DFT results

[r2SCAN] Au5Ca6 (space group Immm, No. 71): interband ε_2 at 3 eV = 5.2, interband ε_2 at 5 eV = 5.3
[r2SCAN] HfMgLa2O6 (space group R-3, No. 148): E_coh with spin-orbit coupling = 6.86 eV/atom
[r2SCAN] Cs2TlCuF6 (space group Fm-3m): V/N = 18.4 A^3/atom
[r2SCAN+rVV10] Sn2Cs3I5Cl2 (space group I4/mmm, No. 139): V/N = 46.6 A^3/atom
[r2SCAN+rVV10] BiY3Sb2 (space group Immm, No. 71): elastic stiffness constant C11 = 114 GPa, elastic stiffness constant C12 = 18.3 GPa, elastic stiffness constant C13 = 59.5 GPa, elastic stiffness constant C22 = 155 GPa, elastic stiffness constant C23 = 18.3 GPa, elastic stiffness constant C33 = 114 GPa
[r2SCAN] CrCe2N3 (space group Immm, No. 71): electron occupation of the 2p subshell per nitrogen atom = 3.9, centroid of the occupied N 2p PDOS (E_F = 0) = -3.34 eV
[r2SCAN + spin-orbit coupling] FeMn5Ti6 (space group Immm, No. 71): MAE/V = 0.027 MJ/m³, magnetocrystalline anisotropy (MCA) = 0.0046 meV per magnetic atom, μ₀H_a = 0.20 T, magnetic hardness parameter κ = 0.55, theoretical limit of the magnetic energy product (BH)_max = 23 kJ/m³, spin magnetization = 0.34 T
[r2SCAN] In7Ni4La3 (space group C2/m, No. 12): abs. cross section per particle volume (small sphere in water, 400–700 nm) = 18 μm²/μm³, abs. cross section per particle volume (small sphere in water, 700–1350 nm) = 4.7 μm²/μm³
[r2SCAN] ZnAuTi4N2 (space group P-6m2, No. 187): calculated energy band gap = 0.00 eV
[r2SCAN+rVV10] SnNaCs2Sb2 (space group Ibam, No. 72): absolute value of eQV_zz/h at the sodium nucleus = 1.49 MHz, frequency of the uppermost Na NQR line = 0.747 MHz, principal component of the electric field gradient at the tin site = -0.26 ×10²¹ V/m², EFG asymmetry parameter η at the Sn site = 0.21, principal component of the electric field gradient at the antimony site = -26.4 ×10²¹ V/m², EFG asymmetry parameter η at the Sb site = 0.76
[r2SCAN shifted to the HSE06 gap] NbBiSrO6 (space group P-31c, No. 163): n_∞ = 2.09, electronic contribution to the dielectric constant = 4.37, real refractive index (589 nm) = 2.19, birefringence in the long-wavelength limit = 0.221, birefringence Δn at 589 nm = 0.274, Abbe number (ν_d) = 14
[r2SCAN] AgC4PN4F2 (space group Pbcm, No. 57): hole effective mass along c = 18 m₀
[r2SCAN] SrB12Cl12 (space group P31c, No. 159): shortest B–B distance = 1.77 Å, B–Cl nearest-neighbor distance = 1.78 Å, Sr–Cl nearest-neighbor distance = 3.23 Å
[r2SCAN+rVV10 shifted to the HSE06 gap] OsCs2Cl2F4 (space group Fmmm, No. 69): refractive index for 589 nm light polarised parallel to the a-axis = 1.84, refractive index n_b at 589 nm = 1.68, refractive index n in the crystallographic c direction at λ = 589 nm = 1.65
[r2SCAN] Nb14Ba13O42 (space group P-1, No. 2): mean net atomic charge of Ba from Bader analysis = 1.57 e, mean net atomic charge of Nb from Bader analysis = 2.53 e, mean net atomic charge of O from Bader analysis = -1.33 e
[r2SCAN] PdRu2Ta (space group P4/mmm, No. 123): interband ε_2 at 3 eV = 27, interband ε_2 at 5 eV = 10